Calculated properties

second transition state for Ga–N bond cleavage in Ga(NH2)2(NH3)-NHGa(NH2)2(NH3) (GaN cluster model) by HF in aqueous solution, 3 further explicit waters, etchant at 1 mol/L, a path on which the metal first binds the new group; at this point: Ga-N breaks | B3LYP-D4/C-PCM | Ga-N distance (bond to the leaving group): 2.999 Å | magnitude of the imaginary frequency: 89 cm-1
the gas-phase ligand exchange GaF3 + Al(N(CH3)2)3 → Ga(N(CH3)2)F2 + Al(N(CH3)2)2F | ωB97X-D3(BJ) | Ga-N distance (new bond in the first product): 1.79 Å | Ga-N Mayer bond order (new bond in the first product): 1.23 | Hirshfeld charge on the Ga in the first product: 0.70 e | Al-F distance (new bond in the second product): 1.66 Å | Al-F Mayer bond order (new bond in the second product): 1.05 | Hirshfeld charge on the Al in the second product: 0.64 e
the first transition state in the aqueous cleavage of the Ga-N bond of GaCl2(H2O)-NHGa(OH)2(H2O) (a cluster model of GaN) by F⁻, 3 further explicit waters, etchant at 1 mol/L, a path on which the metal first binds the new group; at this point: Ga-F forms and 2 H transfers | B3LYP-D4/C-PCM | Ga-N distance (bond to the leaving group): 1.958 Å | magnitude of the imaginary frequency: 114 cm-1 | Ga-F distance (forming bond): 2.529 Å | angle between the forming bond and the bond to the leaving group: 78 degrees